bare W(110), reaction [C2H5S]* + HfCl4 → Cl* + [C2H5S]HfCl3 at a full inhibitor layer of diethyl disulfide (bound by Et2S2 → 2 C2H5S*; 2.7 per nm²), 1.48 nm² cell, gas at 10 Pa
functional: transition-state theory on r2SCAN+rVV10
remark: not checked against measurements; with estimated vibrations
log10 of the pre-exponential of the product desorption step in s⁻¹ at 250 °C: 20.1

Cu (111), bare, reaction [C4H9S]* + MoO2Cl2 → Cl* + [C4H9S]MoO2Cl at a full inhibitor layer of butanethiol (bound by BuSH → C4H9S* + ½ H2; 6.1 per nm²), less one molecule per cell,, 1.48 nm² supercell, gas pressure 10 Pa
functional: transition-state theory on r2SCAN+rVV10
remark: not checked against measurements; with estimated vibrations
log10 of the pre-exponential of the product desorption step in s⁻¹ at 400 °C: 19.0
log10[k_des(product) (s⁻¹)] at 400 °C: 8.7

Ru (0001), bare, reaction [C6H17N2Si]* + Ru(PhEt)(Et-chd) → [C6H17N2Si]Ru(PhEt)* + Et-chd (Ru(PhEt)(Et-chd) = (1-ethyl-1,4-cyclohexadiene)(ethylbenzene)ruthenium) at a full inhibitor layer of bis(dimethylamino)dimethylsilane (bound by SiMe2(NMe2)2 → SiC6H17N2* + ½ H2; 1.9 per nm²), 1.57 nm² supercell, gas pressure 10 Pa
functional: transition-state theory on r2SCAN+rVV10
remark: not checked against measurements; the separated products may be too high; with estimated vibrations
log10 of the pre-exponential of the product desorption step in s⁻¹ at 250 °C: 17.5
log10[k_des(product) (s⁻¹)] at 250 °C: 9.1

a-Ta₂O₅ with a surface OH coverage of 4.7 per nm², reaction O-H* + MoCp2H2 → O-MoH(C5H5)2* + H2 (MoCp2H2 = bis(cyclopentadienyl)dihydridomolybdenum), 1.27 nm² supercell, gas pressure 10 Pa
functional: transition-state theory on r2SCAN+rVV10
remark: not checked against measurements; a structure isn't fully relaxed; one patch of a glass that a learned potential made; the slab has a lower form
log10 of the pre-exponential of the product desorption step in s⁻¹ at 250 °C: 12.7
log10[k_des(product) (s⁻¹)] at 250 °C: 12.9

a-SiO₂ with a surface OH coverage of 4.1 per nm², reaction O-H* + Ru(EtCp)2 → O-Ru(EtCp)* + EtCpH (Ru(EtCp)2 = bis(ethylcyclopentadienyl)ruthenium) at a full inhibitor layer of acetic acid (bound by AcOH + OH* → C2H3O2* + H2O; 3.4 per nm²), less one molecule per cell,, 1.45 nm² supercell, gas pressure 10 Pa
functional: transition-state theory on r2SCAN+rVV10
remark: not checked against measurements; one patch of a glass that a learned potential made; the slab has a lower form; with estimated vibrations
log10 of the pre-exponential of the product desorption step in s⁻¹ at 250 °C: 20.5